* BaPa₂O₆ (space group C2/m, No. 12): r2SCAN (remark: without LO-TO splitting) highest-frequency Γ mode without LO–TO splitting 670 cm^-1